Simulation summary

gaseous Mn(SiH3)(CO)5⁺, doublet, cation of: pentacarbonyl(silyl)manganese / ωB97X-D3(BJ) / zero-point energy 1.867 eV